Simulation summary

- InKSb3P [Pnma], temperature: 300, doping: 19: DFT (r2SCAN) Nv*K* for 10¹⁹ electrons/cm³ at T = 300 K 4.7, n-type power factor anisotropy at 300 K (best-axis peak over worst-axis value at the same doping) 10.3, complexity factor at 300 K under 10¹⁹ cm⁻³ hole doping 2.3, thermoelectric power factor (PF) anisotropy ratio, best/worst axis, with hole doping optimised for the best axis (T = 300 K) 173.9